Computed values

Formula	Space group	Case	Method	Remark	Electron effective mass [electron masses]
cubic IrSbTe	P213	-	PBEsol	-	0.58
tetragonal BiCa2Pb2SSb	I4mm	-	TASK	-	0.41
monoclinic Br4Cl2TeTl2	C2/m	-	PBEsol	-	0.47
rhombohedral SeTe2	R3m	2D form, 1-layer-thick film	r2SCAN+D4	-	0.11
monoclinic HgMg2Se3	Cc	-	PBEsol	-	0.13
rhombohedral GaLuO3	R-3c	-	TASK	-	0.46
monoclinic InN3O6Tl2	C2	-	MGGAC	-	1.00
monoclinic CaMg4O6Sr	C2	-	vdW-DF-cx	-	0.33
Cs4CrSe2S2	C2	-	r2SCAN	doubtful	2.30
CsKIn2F6	R3	-	PBEsol	-	0.67
orthorhombic Ca2GeP2	Cmc21	-	r2SCAN+D3(BJ)	-	0.31
orthorhombic Pb5Se4Te	Immm	-	r2SCAN	doubtful	0.16
tetragonal Ag2KO4V	I-42m	-	optB88-vdW	-	0.96
monoclinic GeS2Se2Sn	P21/m	2D form, 1-layer-thick film	rVV10	doubtful	0.38
tetragonal Al2InS8Sr2V	P-42m	-	PBEsol	doubtful: the gap is so narrow that the bands may be inverted	1.54
monoclinic HfMg3N6Ti2	C2/m	-	PBEsol	doubtful	0.39